Mo2TcH (P-3m1) was studied in PBEsol, where its calculated band gap equals 0.00 eV.

Within Boltzmann equation in PET-MAD, on a structure that the potential relaxed and DFT didn't, Ca2CoTaO6 (R-3) (temperature: 300) is found to have a MLIP-BTE fraction of phonon thermal conductivity arising from intermode tunneling at 300 K of 16 %, a 4ph share of the total scattering rate of heat-carrying phonons at 300 K (phonon BTE with an ML potential) of 19 % and a thermal-conductivity-weighted median phonon mean free path at 300 K from the BTE with a machine-learning interatomic potential of 2.3 nm.

Within r2SCAN, MoGaB (Cmcm) is found to have a V/N of 11.6 A^3/atom.

defect chalcopyrite ZnGa2Se4 (I-4) was studied in the Wannier-Mott model (on r2SCAN's masses and permittivity), where its effective Bohr radius of the Mott-Wannier exciton equals 30.5 Å and its exciton binding energy in the hydrogenic Wannier model equals 0.035 eV.